Calculated properties

formula	space group	case	method	surface energy [J/m²]
CuC5N2H5I(110) slab	No. 2	terminated by I over H	r2SCAN+rVV10	0.2
ordered Zr2CTe0.5Se0.5(0001) slab	No. 187	terminated by half a layer of Te over Zr	r2SCAN	1.0
V2Zn2O7(001) slab	No. 2	terminated by O over O and Zn	r2SCAN	0.5
GaRhSr(001) slab	No. 129	terminated by Sr over Ga	r2SCAN	0.3
Sc2Cu2O5(100) slab	No. 33	terminated by O over Cu, Sc and O	r2SCAN	1.4
Al2Fe5Si(101) slab	No. 139	terminated by half a layer of Fe over Fe and Al	r2SCAN	2.2
Sc3IrZn2	Cmmm	(130) surface, ending in half a plane of Sc over IrZn2	r2SCAN	1.8
NiBaSi2(010) slab	No. 59	terminated by Si over BaNi	r2SCAN	1.1
SrBa2O3(10-11) slab	No. 164	terminated by half a layer of O over Ba, O and Sr	r2SCAN	0.7
CrRb2O4(100) slab	No. 62	terminated by Rb over O	r2SCAN	0.3
Cu3Si(110) slab	No. 221	terminated by half a layer of Cu over CuSi	r2SCAN	1.5
HoRh2Ge2	I4/mmm	(103) surface, ending in Rh over Ge	r2SCAN	1.3
NiAg2SrF6(10-1) slab	No. 14	terminated by F over F, F and Ag	r2SCAN+U	0.6
ordered CuBSe0.5S1.5(30-1) slab	No. 5	terminated by S over Cu	r2SCAN	0.4
NiNb4Si(100) slab	No. 124	terminated by half a layer of Ni over Nb	r2SCAN	2.7
In6PdRhBa2(101) slab	No. 71	terminated by half a layer of Pd over 2 In	r2SCAN	0.7